According to DFT (LDA), LaYSnSe [No. 160] has a formation energy from the elements of -1.4 eV/atom.

According to DFT-PBEsol, Ca3AgGa2 [No. 123] has a formation energy from the elements of -0.4 eV/atom.

According to BEEF-vdW, ScTiCu [No. 129] has a formation energy from the elements of -0.1 eV/atom.

At the MS1 level, Pd6Te3Se [No. 146] shows a formation energy from the elements of -0.4 eV/atom.

According to DFT (r2SCAN), Al4PN3 [No. 215] has a formation energy from the elements of -1.1 eV/atom.

At the DFT (r2SCAN) level, Ga6P5As [No. 25] shows a formation energy from the elements of -0.5 eV/atom.

At the SOGGA level, Ga3PAsSb [No. 8] shows a formation energy from the elements of -0.2 eV/atom.

At the DFT (LDA) level, Ba2SrSc [No. 47] shows a formation energy from the elements of 0.3 eV/atom.

According to DFT (r2SCAN), Ga2Al3N5 [No. 160] has a formation energy from the elements of -1.2 eV/atom.

According to DFT (LDA), ZnCdHgAsI3 [Pm] has a formation energy from the elements of -0.5 eV/atom.

Experiment gives Ag0.5Au0.5 (alloy, Fm-3m) a formation enthalpy of -0.95 kcal/mol (solid solution). According to hybrid DFT (HSE06), AuAg [No. 59] (remark: doubtful: it includes the strain energy of another functional's geometry) has a formation energy from the elements of 0.0 eV/atom.

At the DFT (r2SCAN) level, SrBiPO6 [No. 149] shows a formation energy from the elements of -1.9 eV/atom.